DFT results

| formula | symmetry | case | theory | specific surface energy [J m⁻²] |
|---|---|---|---|---|
| BiMnO(AsO<sub>4</sub>) | No. 2 | (010) slab | r²SCAN+U | 0.62 |
| TaFe2B2 | I4/mmm | (112) surface | r2SCAN | 2.74 |
| Ti<sub>4</sub>CuN<sub>2</sub> (10-17) | No. 166 | - | r2SCAN | 1.73 |
| CuPd5Se8 | F-43m | (310) surface | r2SCAN | 0.57 |
| Ta3Ni7 | P-1 | (2-21) surface, no spin | r2SCAN | 2.79 |
| Zn<sub>5</sub>Te<sub>4</sub>S (010) | No. 44 | - | r²SCAN+rVV10 | 0.43 |
| Ba<sub>2</sub>PbB<sub>6</sub>O<sub>12</sub> (0001) | No. 148 | - | r2SCAN | 0.22 |
| Y<sub>2</sub>Mo<sub>4</sub>O<sub>15</sub> (010) | No. 14 | - | r2SCAN | 0.56 |